DFT results

F₉HgNa₂Rb₃ (P3̄m1) by r2SCAN → magnitude of the Hg quadrupole coupling constant 6.30 MHz, highest pure quadrupole resonance frequency of mercury 3.15 MHz
AuGe₄Pd₂ (R3̄m) by r2SCAN → magnitude of the Au quadrupole coupling constant 222 MHz, highest pure quadrupole resonance frequency of gold 111 MHz
AuGaInZr (Pmmm) by r2SCAN → magnitude of the Au quadrupole coupling constant 225 MHz, highest pure quadrupole resonance frequency of gold 112 MHz
AuKO₈S₂ (P1̄) by r2SCAN → magnitude of the Au quadrupole coupling constant 83.3 MHz, highest pure quadrupole resonance frequency of gold 42.7 MHz
Al₂AuSc (P4/mmm) by r2SCAN → magnitude of the Au quadrupole coupling constant 62.8 MHz, highest pure quadrupole resonance frequency of gold 31.4 MHz
IrSe₈Ti₃ (R3̄m) by r2SCAN+rVV10 → magnitude of the Ir quadrupole coupling constant 296 MHz, highest pure quadrupole resonance frequency of iridium 148 MHz
PdGeIrO6 (P-31c) by r2SCAN → magnitude of the Ir quadrupole coupling constant 252 MHz, highest pure quadrupole resonance frequency of iridium 126 MHz
Br₆CuHgNa₂ (P1) by r2SCAN+U+rVV10 → magnitude of the Hg quadrupole coupling constant 361 MHz, highest pure quadrupole resonance frequency of mercury 181 MHz
AuNb₃Ta₂ (P4/mmm) by r2SCAN → magnitude of the Au quadrupole coupling constant 180 MHz, highest pure quadrupole resonance frequency of gold 90.2 MHz
Cs2Hg2PtBr8 (C2/m) by r2SCAN+rVV10 → magnitude of the Hg quadrupole coupling constant 437 MHz, highest pure quadrupole resonance frequency of mercury 221 MHz
MgHgP2O7 (P-1) by r2SCAN → magnitude of the Hg quadrupole coupling constant 293 MHz, highest pure quadrupole resonance frequency of mercury 153 MHz
MgIr2Zn (C2/m) by r2SCAN → magnitude of the Ir quadrupole coupling constant 109 MHz, highest pure quadrupole resonance frequency of iridium 54.6 MHz
MgSr₅Zn₂ (I4/mcm) by r2SCAN → magnitude of the Zn quadrupole coupling constant 10.9 MHz, highest pure quadrupole resonance frequency of zinc 3.23 MHz
NiIr4CuGa2 (P4/mmm) by r2SCAN → magnitude of the Ir quadrupole coupling constant 70.3 MHz, highest pure quadrupole resonance frequency of iridium 37.0 MHz
AuCsH₆Si (P1) by r2SCAN → magnitude of the Au quadrupole coupling constant 1326 MHz, highest pure quadrupole resonance frequency of gold 663 MHz
Al₅IrSr (P4/mmm) by r2SCAN → magnitude of the Ir quadrupole coupling constant 44.0 MHz, highest pure quadrupole resonance frequency of iridium 22.0 MHz
Al₄IrLa (Cmcm) by r2SCAN → magnitude of the Ir quadrupole coupling constant 178 MHz, highest pure quadrupole resonance frequency of iridium 91.1 MHz
IrMoRhV (Pmmm) by r2SCAN → magnitude of the Ir quadrupole coupling constant 75.8 MHz, highest pure quadrupole resonance frequency of iridium 39.4 MHz
AlAuCaGa (C2/m) by r2SCAN → magnitude of the Au quadrupole coupling constant 108 MHz, highest pure quadrupole resonance frequency of gold 58.9 MHz
Ca2Au2Al (C2/c) by r2SCAN → magnitude of the Au quadrupole coupling constant 354 MHz, highest pure quadrupole resonance frequency of gold 177 MHz
AuPd₆SbSr₂ (C2/m) by r2SCAN → magnitude of the Au quadrupole coupling constant 496 MHz, highest pure quadrupole resonance frequency of gold 250 MHz
Cl₆Cu₂HgRb (P1̄) by r2SCAN+U+rVV10 → magnitude of the Hg quadrupole coupling constant 536 MHz, highest pure quadrupole resonance frequency of mercury 268 MHz
PdAu4Zn3 (I4/mmm) by r2SCAN → magnitude of the Au quadrupole coupling constant 108 MHz, highest pure quadrupole resonance frequency of gold 54.2 MHz
Rb2HgPdCl6 (I4/mmm) by r2SCAN+rVV10 → magnitude of the Hg quadrupole coupling constant 416 MHz, highest pure quadrupole resonance frequency of mercury 208 MHz
stannite-type Cu₂HgSnTe₄ by r2SCAN+rVV10 → magnitude of the Hg quadrupole coupling constant 16.6 MHz, highest pure quadrupole resonance frequency of mercury 8.29 MHz
Hf3Ir2Ga3 (P-62m) by r2SCAN → magnitude of the Ir quadrupole coupling constant 476 MHz, highest pure quadrupole resonance frequency of iridium 238 MHz
Al₃AuLa₂Zn₄ (P4̄m2) by r2SCAN → magnitude of the Au quadrupole coupling constant 57.8 MHz, highest pure quadrupole resonance frequency of gold 28.9 MHz
Cr2Ni6Ir (Fmmm) by r2SCAN → magnitude of the Ir quadrupole coupling constant 186 MHz, highest pure quadrupole resonance frequency of iridium 93.2 MHz
Cl₅HgRbZn (C2/c) by r2SCAN+rVV10 → magnitude of the Hg quadrupole coupling constant 222 MHz, highest pure quadrupole resonance frequency of mercury 113 MHz
Cs2Ni2US4 (C2/m) by r2SCAN → magnitude of the Ni quadrupole coupling constant 11.3 MHz, highest pure quadrupole resonance frequency of nickel 5.86 MHz
Au₂La₃Mg₃Pt (P6̄2m) by r2SCAN → magnitude of the Au quadrupole coupling constant 379 MHz, highest pure quadrupole resonance frequency of gold 189 MHz
Br₆Na₂Os (P2₁/c) by r2SCAN+rVV10 → magnitude of the Os quadrupole coupling constant 712 MHz, highest pure quadrupole resonance frequency of osmium 357 MHz